Calculated properties

rhombohedral alumina(0001) with a copper(111) overlayer, coincidence cell 2 / r2SCAN+rVV10 with HSE06 band edges (remark: this method failed a lab check: a barrier's change between two metals on one substrate) / n-type Schottky barrier height 4.92 eV / p-type Schottky barrier height 3.28 eV; vs experimental value: Cu on Al2O3 (amorphous): Schottky barrier for electrons 3.6 eV (ALD film on (100) Si, not crystallized, internal photoemission)
In0.3125Ga0.6875As0.75Sb0.25/In0.1875Al0.75Ga0.0625As0.6875Sb0.3125 on InP(001) / HSE06+SOC / ΔE_c (In0.1875Al0.75Ga0.0625As0.6875Sb0.3125 relative to In0.3125Ga0.6875As0.75Sb0.25) 0.833 eV / ΔE_v (In0.3125Ga0.6875As0.75Sb0.25 relative to In0.1875Al0.75Ga0.0625As0.6875Sb0.3125) 0.287 eV / computed bandgap of In0.3125Ga0.6875As0.75Sb0.25 0.495 eV / computed bandgap of In0.1875Al0.75Ga0.0625As0.6875Sb0.3125 1.61 eV
P21/m Pt6Si5(001) on Fm-3m NaBr(100) / r2SCAN+rVV10 (remark: this method failed a lab check: work of separation) / work of separation 0.426 J m-2
gallium arsenide–zinc selenide heterointerface, (110) orientation, at the in-plane lattice constant of GaAs / HSE06+SOC (remark: this method failed a lab check: barrier for electrons) / ΔE_c (ZnSe relative to GaAs) 0.0679 eV; vs experimental value: the interface of ZnSe with GaAs: conduction band offset 0.75 eV (in size, (001) face, ZnSe on GaAs(001), Se-rich interface, photoemission)
potassium iodide (100)/zinc thioaluminate (100) interface / r2SCAN+rVV10 with HSE06 band edges / ΔE_v (KI relative to ZnAl2S4) 1.11 eV / ΔE_c (KI relative to ZnAl2S4) 2.41 eV
magnesium tungstate (110) with a platinum(111) overlayer, coincidence cell 3 / r2SCAN+rVV10 with HSE06 band edges (remark: this method failed a lab check: a barrier's change between two metals on one substrate) / n-type Schottky barrier height 1.67 eV / p-type Schottky barrier height 3.14 eV
Fm-3m Ag(111) on R-3m Sr3V2O8(0001) / r2SCAN+rVV10 with HSE06 band edges (remark: this method failed a lab check: a barrier's change between two metals on one substrate) / n-type Schottky barrier height 2.47 eV / p-type Schottky barrier height 2.76 eV
zinc telluride (110)/bismuth oxyselenide (103) / r2SCAN+rVV10 / work of separation 0.540 J m-2 / shortest interfacial contact distance 1.95 Å / interface dipole 0.801 eV